First-principles data

r²SCAN run on KBa2Nb3O9 (potassium barium niobium oxide) in P-3m1 finished: formation energy = -3.03 eV per atom
r²SCAN run on rock-salt ZnO in Fm-3m finished: formation energy = -1.53 eV per atom [expt.: ZnO (zincite, P63mc): formation enthalpy -348.3 kJ/mol (298 K)]
PBEsol run on W2B in I4/m finished: formation energy = -0.30 eV per atom [expt.: W2B (tetragonal C16 CuAl2-type, I4/mcm): formation enthalpy -65.3 kJ/mol, or -0.226 eV/atom (298 K)]
r²SCAN run on Ta3GeC2 in P63/mmc finished: formation energy = -0.55 eV per atom
r2SCAN+rVV10 run on Ni2B (nickel boride) in I4/mcm finished: formation energy = -0.30 eV per atom [expt.: formation enthalpy -63.8 kJ/mol (tetragonal, 298 K)]
r²SCAN run on Hf4ZrN5 in R-3m finished: formation energy = -1.90 eV per atom
r²SCAN run on Ru-Al compound Ru2Al3 in I4/mmm finished: formation energy = -0.77 eV per atom
HSE06 run on In3AlP4 (indium aluminum phosphide) in I-42m finished: formation energy = -0.43 eV per atom
r2SCAN+rVV10 run on γ-In2Se3 in P61 finished: formation energy = -0.67 eV per atom [expt.: In2Se3 (α): formation enthalpy -344 kJ/mol (298.15 K, combustion calorimetry)]
r2SCAN+rVV10 run on InTe3 (indium telluride) in Cmcm finished: formation energy = -0.19 eV per atom
r²SCAN run on Ho3Cu4Ge4 (holmium copper germanide) in Immm finished: formation energy = -0.70 eV per atom
r²SCAN run on La2Ru2Si2C in C2/m finished: formation energy = -0.78 eV per atom
r²SCAN run on MgRh3O6 (magnesium rhodium oxide) in P2/m finished: formation energy = -1.26 eV per atom
HSE06 run on Sc2TeS2 in Immm finished: formation energy = -1.89 eV per atom
r²SCAN run on Sr-Ca-Hg compound Sr3CaHg in Cm finished: formation energy = -0.26 eV per atom
r²SCAN run on LaCoGeN in P4/nmm finished: formation energy = -0.86 eV per atom